Calculated properties

Within LAK on r²SCAN geometries, an O atom (bonded to 2 In and 1 Zn; 3.15 Å from the defect) at an O vacancy holding one H (charge -1; as H on metal; the missing O was bonded to 2 In and 1 Zn; nearest metals In at 1.9 Å, In at 2.0 Å, In at 2.6 Å, Ga at 3.2 Å and Ga at 3.3 Å) in amorphous InGaZnO4 cooled from the melt at 270 K/ps (remark: such values missed their lab check; a learned potential made the glass; metals trap two of the electrons, and in HSE06 such forms are almost never as stable as charge +1; includes a lasting rearrangement of the glass) is found to have a ¹⁷O C_Q of 3.77 MHz.